Simulation summary

Within LC-ωPBE-D3(BJ)/SMD//B3LYP-D4, Hf–N bond cleavage in Hf(OH)3-NHHf(OH)3 (a cluster model of an oxidized hafnium nitride surface) by H3PO4 in aqueous solution (extra explicit waters: 3, etchant: 1 M, path: new group binds to the metal first) (remark: this method missed its lab check; no saddle was found, so a constrained structure stands in for it; includes the metal's uptake of water; the metal may hold too few waters; forms with a further bridge, which can be much lower, were left out) is found to have a Gibbs energy of the second transition state relative to the separated reactants (Hf-N breaks, 25 °C) of -141.2 kJ/mol.
Interstitial Fe in monoclinic HfO2 [P21/c] (charge +1, spin 3/2, about Ci symmetry, nucleus: O with 4 Hf at 2.17 to 2.27 Å, 2.61 Å from the atom with the most spin, mean of 2 alike) was studied in HSE06, where its net p spin on the atom (in its PAW sphere) equals 0.015 electrons.